Calculated properties

MoF6 adsorbed on OH/H-terminated Si₀.₅Ge₀.₅(100) (Si-OH and Ge-H on every dimer, alternating from side to side along the row) (1.22 nm² supercell) was studied in r2SCAN+rVV10 (remark: an electron probably moves on adsorption; one random arrangement of the alloy), where its change in the cell's dipole moment on adsorption (positive if its positive end points outward) equals -1.08 e Å, its ZPE correction to E_ads equals 0.00 eV and its entropy of adsorption in the harmonic approximation at 250 °C and 1 bar equals -148 J/(mol K).